Computed values

Q: What does SevenNet-l3i5 (machine-learned potential) give for La2RhGa in Amm2 (remark: doubtful: it relaxed to a cell whose proportions differ from the given one's by over 8%)?
A: The formation energy from the elements is -0.72 eV atom⁻¹.